At the harmonic transition-state theory on r2SCAN+rVV10//rev-vdW-DF2 level, the reaction Rh(cod)(Cp)* → Rh(cyclo[CCHCHCHCH])(cod)* + H* on Rh(111) precovered with 10.2 H per nm² (1.57 nm² cell, cod: 1,5-cyclooctadiene) (remark: the same calculation in rev-vdW-DF2 missed its lab check on clean surfaces' barriers; the barrier may be too high, as the path starts above the reactants' lowest state; the slab's lower magnetic state isn't used; may be too fast, as any rise to the separated fragments isn't counted) shows a log10(k_f/s⁻¹) at 200 °C of 9.5, a log10(k_f/s⁻¹) at 300 °C of 10.2 and a log10(k_f/s⁻¹) at 400 °C of 10.6.

At the r²SCAN level, C on O's site next to interstitial H in monoclinic ZrO2 (P21/c) (charge +3, at a 3-fold site of O, C1 symmetry, local vibrational mode: the 3rd highest of 5, a bend or wag of H across its bond to C) shows a harmonic vibrational frequency of 1157 cm-1, a harmonic vibrational wavenumber after ¹²C → ¹³C isotopic substitution of the defect's C of 1149 cm-1 and a harmonic vibrational frequency with ¹⁸O substituted for ¹⁶O at an O site 1.46 Å from the defect C atom of 1153 cm-1.

According to ωB97M-V//ωB97X-D3(BJ), the gas-phase dissociation SnH2(CF3) → SnH2 + CF3 (remark: not checked against measurements) has a bond dissociation energy at 0 K of 1.72 eV.

At the PBE0-D3(BJ)//ωB97X-D3(BJ) level, the gas-phase dissociative ionization e⁻ + ZnCl(acac) → Zn(acac)⁺ + Cl + 2 e⁻ (acac: acetylacetonato) (remark: not checked against measurements) shows a thermochemical onset at 0 K of 11.36 eV.